According to r2SCAN+rVV10, NbSb2 (space group C2/m) (remark: doubtful: it includes the strain energy of another functional's geometry) has a ΔH$_f$ of -0.33 eV atom⁻¹.
According to r²SCAN, In2MnAlO6 (space group P-3m1) (2 + 2 superlattice) (remark: doubtful: it includes the strain energy of another functional's geometry) has a ΔH$_f$ of -2.28 eV atom⁻¹.
At the DFT-LDA level, SrMnO$_3$ (space group P6$_3$/mmc, no. 194) (remark: doubtful: it includes the strain energy of another functional's geometry) shows a ΔH$_f$ of -2.66 eV atom⁻¹.
According to GGA-PBEsol, Y2TlInO2Se2 (space group Pmm2) (2 + 2 superlattice) (remark: doubtful: it includes the strain energy of another functional's geometry) has a ΔH$_f$ of -1.56 eV atom⁻¹.
According to GGA-PBEsol, ordered Ta$_{0.5}$Nb$_{0.5}$PbS$_2$ (space group P$\bar{6}$m2, no. 187) (1/1 superlattice) has a ΔH$_f$ of -0.98 eV atom⁻¹.
According to SevenNet-0 (machine-learned potential), ZnCNi3 (space group Pm-3m) has a ΔH$_f$ of -0.09 eV atom⁻¹.
At the r²SCAN level, ordered Sn$_{0.5}$Ge$_{0.5}$ (space group R$\bar{3}$m, no. 166) shows a ΔH$_f$ of 0.13 eV atom⁻¹.
According to SCAN, SnGe3Se2S2 (space group Pm) (remark: doubtful: it includes the strain energy of another functional's geometry) has a ΔH$_f$ of -0.27 eV atom⁻¹.